monoclinic HfO2, W_{Hf}–H_{i} complex, charge +1, spin 1, about C1 symmetry, nucleus: O with 1 W at 2.01 Å and 2 Hf at 2.07 to 2.16 Å, 2.01 Å from the atom with the most spin / PBEsol on HSE06 geometries / isotropic ¹⁷O hyperfine constant A_iso 0.65 MHz / electron–nuclear dipolar coupling constant T for ¹⁷O (A∥ = A_iso + 2T) -2.73 MHz / CQ(¹⁷O) -2.06 MHz / net spin within the atom's Voronoi cell 0.076 electrons